Simulation summary

At the strained cells' levels (r²SCAN, without spin-orbit coupling) level, CuBe2BS4 in Pmn2_1 shows a deformation potential constant for holes of 2.1 eV. At the r²SCAN+D4 level, niobium oxide dibromide (NbOBr2) in P2 shows a theoretical density of 4.46 g cm⁻³. According to r²SCAN+rVV10, Mg2Ga2Se5 in P-3m1 has a total magnetic moment per atom of 0.00 μB per atom. According to r²SCAN+rVV10, InSb(P2O7)2 in Pna2_1 has a total magnetic moment per atom of 0.00 μB per atom. According to r²SCAN, Pb3BeO4 in P6_3 has an average volume per atom of 17.9 Å^3/atom. At the phonons alone in r²SCAN, at 300 K level, BaNi2P2 in I4/mmm shows an electron mean free path λ at room temperature (r2SCAN) of 3.5 nm. According to r²SCAN, ScSbSi2Te6 in R3 has an average electron effective mass of 1.39 m_e. At the the Bethe-Salpeter equation (on r²SCAN's bands) level, Cs2In2Sb2O7 in P-3m1 (gap: G0W0) shows a S_1 exciton binding energy (BSE) of 1.405 eV, a splitting between the lowest singlet and the lowest bright exciton of 0.000 meV, a total oscillator strength of the first bright excitonic transition of 2.04 per nm³, an oscillator strength of the first bright exciton along its strongest polarization direction of 3.1 per nm³ and a singlet–triplet exchange splitting of the lowest exciton of 297.7 meV. According to r²SCAN, RbNb4O5F in P4/mmm has an E_form of -2.54 eV atom⁻¹. At the r²SCAN level, Cs2LiTlF6 in Fm-3m shows a low-frequency dielectric constant of 11.7. At the Boltzmann equation in PET-MAD, on a structure that the potential relaxed and DFT didn't level, Cu2BeTiS4 in P-42m (temperature: 300) shows an off-diagonal share of the lattice thermal conductivity at room temperature in an MLIP-based BTE calculation of 3 %, a fraction of the scattering of heat-carrying phonons arising from four-phonon (4ph) processes at room temperature in a Boltzmann transport calculation with a machine learning interatomic potential (MLIP) of 7 % and a Λ at κ_cum/κ_L = 0.5 (MLP-based phonon BTE, 300 K) of 57.7 nm. At the r²SCAN level, ZrSn2O6 in P42/mnm shows a theoretical density of 6.33 g cm⁻³, an energy relative to competing phases of 47 meV per atom and a cohesive energy of 5.70 eV atom⁻¹. At the r²SCAN, of the electrons alone, at long wavelengths level, Sn3SeS2 in Ama2 shows a refractive index (RI) of 3.518 and a Δn of 0.542. According to r²SCAN+rVV10, SiCH2Br2 in Ima2 has a theoretical density of 2.99 g cm⁻³ and a cohesive energy of 3.88 eV atom⁻¹. According to r²SCAN, RbClO2 in Cmcm has an ion-clamped dielectric constant (r²SCAN) of 2.45. At the r²SCAN level, YBiO2(TeO3) in Cm shows an E_form of -2.08 eV atom⁻¹.